DFT results

With r²SCAN + spin-orbit coupling, we obtain for conduction electrons in C3H4AgN3 (#33) a Seebeck coefficient at 600 K and a carrier concentration of 1e+18 cm⁻³ of -668 μV/K, a Seebeck coefficient at 600 K and a carrier concentration of 1e+19 cm⁻³ of -470 μV/K, a Seebeck coefficient at 600 K and a carrier concentration of 1e+20 cm⁻³ of -281 μV/K and a Seebeck coefficient at 600 K and a carrier concentration of 1e+21 cm⁻³ of -125 μV/K.